r2SCAN on r2SCAN+rVV10 geometries run on amorphous Al2O3 with 7.2 OH groups/nm², S atom (bonded to O and Al of the surface; accepting an H bond from O) of reacted atomic S (turned into HOS (with OH from the slab, on Al)), coverage 0.90 per nm² (remark: one small patch, and a learned potential made the glass; the surface is metastable, as it has a lower form; other products may be lower; less sure, as electrons probably drifted into a level that the hole pulls down) finished: Bader charge on core-ionised S, counting the hole's positive charge = 0.09 e, core-hole-induced increase in the adsorbate's Bader electron count (overestimates CT) = 0.65
DFT (r2SCAN) run on Cu in Fm-3m, S on Cu's site at the intrinsic stacking fault on (111) finished: Q_Bader(S), site nearest the fault plane = -0.75 e, d_min(S–X) at the site nearest the fault plane, X = any neighboring atom = 2.524 angstrom, Q_Bader(S), far from the fault = -0.75 e, S nearest-neighbour distance far from the fault plane = 2.557 angstrom, defect relaxation volume away from the fault, in the bulk-like region = 4.0 Å3
r2SCAN on r2SCAN+rVV10 geometries run on clean RuAl(110) slab, S atom (in C4H4S; bonded to C, and to 2 Ru and Al of the surface) of reacted thiophene (rearranged), coverage 1.00 per nm² (remark: other products may be lower) finished: Bader effective charge of sulfur in the ground state = -0.42 e, Bader charge on core-ionised S, counting the hole's positive charge = -0.41 e, core-hole-induced increase in the adsorbate's Bader electron count (overestimates CT) = 0.95
DFT (r2SCAN) run on BN in No. 216, S substituting for N at an intrinsic stacking fault (ISF) on (111), charge +1 finished: Q_Bader(S), site nearest the fault plane = -1.46 e, d_min(S–X) at the site nearest the fault plane, X = any neighboring atom = 1.788 angstrom, Q_Bader(S), far from the fault = -1.47 e, S nearest-neighbour distance far from the fault plane = 1.783 angstrom
r2SCAN on r2SCAN+rVV10 geometries run on amorphous Si3N4 (NH2: 4.3 nm⁻², NH: 4.3 nm⁻²), S atom (in CH3O3S; bonded to 3 O and C) of reacted MeSO3H (split into CH3O3S (on Si) and H (on N)), coverage 0.86 per nm² (remark: one small patch, and a learned potential made the glass; the surface is metastable, as it has a lower form; other products may be lower) finished: Bader effective charge of sulfur in the ground state = 3.20 e, Bader charge on core-ionised S, counting the hole's positive charge = 2.36 e, core-hole-induced increase in the adsorbate's Bader electron count (overestimates CT) = 0.12
DFT (r2SCAN) run on CoAl in No. 221, S bound to the Co vacancy, S next to 8 Al and 6 Co (remark: run without spin, though r2SCAN would give the crystal moments) finished: QTAIM atomic charge q(S) = -1.72 e, S Bader volume = 18.5 Å3
r2SCAN on r2SCAN+rVV10 geometries run on clean NiSi(010) (Pnma setting, b the shortest axis), S atom (in OS; bonded to O, and to Si and Ni of the surface) of reacted SOCl2 (split into OS (on Ni and Si) and 2 × Cl (on Si)), coverage 0.89 per nm² (remark: the thin slab distorts; the surface is metastable, as it has a lower form; other products may be lower) finished: Bader effective charge of sulfur in the ground state = 0.02 e, Bader charge on core-ionised S, counting the hole's positive charge = -0.03 e, core-hole-induced increase in the adsorbate's Bader electron count (overestimates CT) = 0.83
DFT (r2SCAN) run on 2H-MoS2, sulfur vacancy (V_S), 2H polytype, at the measured lattice, charge 0, atom: S with 3 Mo at 2.36 Å, 3.2 Å from the defect (remark: the vacancy's electrons may be shared out unevenly) finished: ground-state partial charge on sulfur from Bader analysis = -0.65 e, defect-induced change in the Bader charge on sulfur = -0.03 e